Simulation summary

crystal & space group & case & theory & remark & result \\
\hline
InO$_{8}$SbV$_{2}$ & P2 & - & DFT (PBEsol) & - & average volume per atom 19 A^3/atom \\
AgAuRuV & Pmmm & - & OFR2 & doubtful & total magnetic moment per atom 0.3 μ_B/atom \\
Cd$_{3}$Hg$_{3}$S$_{2}$Se$_{4}$ & P3m1 & - & MS-B86bl & - & enthalpy of formation -0.4 eV atom⁻¹ \\
CoFe$_{2}$Mn & I4/mmm & - & MEAM (force field) & - & average volume per atom 12 A^3/atom \\
Mo$_{4}$Nb$_{3}$W & P4/mmm & - & WC & - & average DOS within approximately ±0.2 eV of the Fermi level 0.547 states/eV per atom \\
ordered BeCdZn$_{0.5}$Hg$_{0.5}$S$_{3}$ & Cm & [100]–[010] shear strain: +1.5% & DFT (PBEsol) & doubtful & average high-frequency dielectric constant 6.562; directionally averaged long-wavelength refractive index 2.562 \\
CuMgSn & F-43m & - & DFT (r2SCAN) & - & average DOS within approximately ±0.4 eV of the Fermi level 0.345 states/eV per atom \\
Al$_{6}$AsGaP$_{6}$ & R3m & - & DFT (r2SCAN) & without LO-TO splitting & maximum zone-center phonon frequency (no LO-TO splitting) 487 cm⁻¹ \\
BiO$_{4}$Sb & Cmc2$_{1}$ & - & AM05 & - & conduction-band effective mass 1.39 mₑ \\
Y2ScAlO6 & C2/m & - & hybrid DFT (HSE06) & - & average distance between Sc and its 6 nearest neighbours 2.070 Å; average distance between Al and its 6 nearest neighbours 1.911 Å \\
Ag$_{2}$CaIn & Fm-3m & under 4.5 GPa & PET-MAD-S 1.6 (machine-learned potential) & without LO-TO splitting & maximum zone-center phonon frequency (no LO-TO splitting) 220 cm⁻¹ \\
L10 AuCu & P4/mmm & +2% uniaxial strain along [110], other dimensions held & DFT (r2SCAN) & - & softest optical mode frequency at q = 0 (negative if unstable) 131.2 cm⁻¹ \\